First-principles data

compound, case, method, remark, coverage-induced change in adsorption energy from the clean surface (positive if weaker) [eV]
Si3H8 adsorbed on Si-terminated MnP-type RhSi(011) (axes b < a < c) precovered with 4.4 CH2CHCH2 per nm², surface cell area 1.58 nm², r2SCAN+rVV10//rev-vdW-DF2, the same calculation in rev-vdW-DF2 missed its lab check on clean surfaces; an adsorbed state may be short-lived; it may split as it lands; it binds differently on the clean surface, 0.86
"adsorbed HCOO on Ru(0001) bearing 1.3 preadsorbed 1,1,1,5,5,5-hexafluoroacetylacetonate (hfac) groups per nm²", "1.59 nm² cell, hfac: hexafluoroacetylacetonate", optB88-vdW//rev-vdW-DF2, the same calculation in rev-vdW-DF2 missed its lab check on clean surfaces; the clean surface's cell may differ in width, -0.15
Si₂H₆ on Co/Si-terminated CoSi(100) with preadsorbed acac (2.6 nm⁻²), "1.56 nm² cell, acac: acetylacetonate", RPBE//rev-vdW-DF2, "the same calculation in rev-vdW-DF2 missed its lab check on clean surfaces; the surface itself rearranges; the layer rearranges into a higher form than its reference, and a lower one may exist; it may split as it lands; an adsorbed state may be short-lived; the clean surface's cell may differ in width", 1.56
SiH2Cl2 adsorbed on Si-terminated CoSi2(111) precovered with 3.4 (EtCp) per nm², 1.49 nm² cell, rev-vdW-DF2, this method missed its lab check on clean surfaces; the layer has a lower arrangement that the search missed; the clean surface's cell may differ in width, -0.04
SiCl₃OH adsorbed on the silicon-terminated (112) face of tetragonal WSi₂ already covered with 12.9 oxygen atoms per square nanometer, surface cell area 1.24 nm², rev-vdW-DF2, this method missed its lab check on clean surfaces; the surface itself rearranges; it may split as it lands; may include a further rebuilding of the surface; it binds differently on the clean surface, -0.56
SiH₃SiH₂SiH₂ adsorbed on Si-terminated IrSi(011) (axes b < a < c) precovered with 5.1 F per nm², surface cell area 1.57 nm², r2SCAN+rVV10//rev-vdW-DF2, the same calculation in rev-vdW-DF2 missed its lab check on clean surfaces; an adsorbate has partly split; an adsorbed state may be short-lived, 0.66
Ti(N(CH3)2)2Cl2 adsorbed on Al-terminated γ-TiAl(110) precovered with 3.7 N(CH3)2 per nm², surface cell area 1.37 nm², rev-vdW-DF2, this method missed its lab check on clean surfaces; it binds differently on the clean surface, 1.74
NH₃(ads) on Ir(111) precovered with cyclopentadienyl (Cp) groups at 1.9 per nm², surface cell area 1.61 nm², RPBE//rev-vdW-DF2, the same calculation in rev-vdW-DF2 missed its lab check on clean surfaces; the layer has a lower arrangement that the search missed; the clean surface's cell may differ in width, 0.44
AlH(CH3)2 adsorbed on Al-terminated RuAl(100) precovered with 2.5 Me-amd per nm², "1.61 nm² cell, Me-amd: N,N'-dimethylacetamidinate", rev-vdW-DF2, this method missed its lab check on clean surfaces; the clean surface's cell may differ in width, 0.27
CH₃OH adsorbed on the Mo(321) surface with 1.8 preadsorbed acetylacetonate ligands per nm², "1.67 nm² cell, acac: acetylacetonate", optB88-vdW//rev-vdW-DF2, the same calculation in rev-vdW-DF2 missed its lab check on clean surfaces; the layer has a lower arrangement that the search missed; the clean surface's cell may differ in width, -0.07
CH3 adsorbed on Al/Ni-terminated NiAl(110) precovered with 3.0 Me-amd per nm², "1.64 nm² cell, Me-amd: N,N'-dimethylacetamidinate", rev-vdW-DF2, this method missed its lab check on clean surfaces; the clean surface's cell may differ in width, 0.08
Ni(CH₂CHCH₂)₂* on Ni/Si-terminated NiSi(111) precovered with 5.2 Cl*/nm², surface cell area 1.16 nm², RPBE//rev-vdW-DF2, "the same calculation in rev-vdW-DF2 missed its lab check on clean surfaces; the layer rearranges into a higher form than its reference, and a lower one may exist; the search may have missed a lower arrangement of the layer; it binds differently on the clean surface", 2.40
"Ti(CH₃)Cl₃/Al₃Ti(110) (Al-terminated, Al precoverage 17.1 nm⁻²)", surface cell area 1.4 nm², r2SCAN+rVV10//rev-vdW-DF2, the same calculation in rev-vdW-DF2 missed its lab check on clean surfaces; the clean surface was searched harder than the layer; it binds differently on the clean surface, 1.91
CH₃(ad) on a Rh(111) slab preloaded with 1.9 C5H4Et groups per nm², surface cell area 1.57 nm², r2SCAN+rVV10//rev-vdW-DF2, the same calculation in rev-vdW-DF2 missed its lab check on clean surfaces; the slab's lower magnetic state isn't used; the clean surface's cell may differ in width, 0.22
Ni(CO)4 adsorbed on Ni-terminated δ-Ni2Si(100) (axes b < a < c) precovered with 13.4 Si per nm², 1.05 nm² cell, r2SCAN+rVV10//rev-vdW-DF2, the same calculation in rev-vdW-DF2 missed its lab check on clean surfaces; the surface itself rearranges; an adsorbed state may be short-lived; it may split as it lands, 0.77